DFT results

| compound | case | functional | result |
|---|---|---|---|
| the product complex of the gas-phase protolysis PtF6 + CH3C(O)OH → Pt(CH3C(O)O)F5 + HF | triplet | ωB97X-D3(BJ) | H–F distance (bond formed in the reaction) 0.95 Å; H-F Mayer bond order (bond formed by the reaction) 0.90 |
| pre-reaction complex of the gas-phase protolysis AlCl2F + HCl → AlCl3 + HF | S = 0 | ωB97X-D3(BJ) | H–F distance (bond formed in the reaction) 2.47 Å; H-F Mayer bond order (bond formed by the reaction) 0.00 |
| an intermediate of the gas-phase protolysis PtF6 + CH3OH → Pt(CH3O)F5 + HF | triplet, whose only reacting bonds are the old Pt-F and the new H-F | ωB97X-D3(BJ) | H–F distance (bond formed in the reaction) 0.95 Å; H-F Mayer bond order (bond formed by the reaction) 0.89 |
| addition channel of the gas-phase WOCl4 + HF reaction leading to W(OH)Cl4F | - | ωB97X-D3(BJ) | d(H–F) of the broken bond in the product 4.42 Å; H-F Mayer BO (cleaved bond, product) 0.00; length of the new tungsten–fluorine bond in the reaction product 1.85 Å; W–F Mayer bond order in the product (new bond) 1.07; length of the new hydrogen–oxygen bond in the reaction product 0.96 Å; H–O Mayer bond order in the product (new bond) 0.91 |